| Crystal | Case | Theory | Remark | Cl 2p core-level binding energy shift relative to substitutional Cl on the C site in charge state +3 [eV] |
|---|---|---|---|---|
| 4H-silicon carbide | Cl-B pair (Cl_{C}–B_{C}), 4H polytype, charge +2, on the C site with 4 Si at 1.88 to 1.90 Å and the C site with 4 Si at 1.89 Å, atom: Cl with 4 Si at 2.25 to 2.33 Å, part of the defect | PBEsol ΔSCF on r2SCAN geometries | such values missed their lab check, which had only other elements | -0.38 |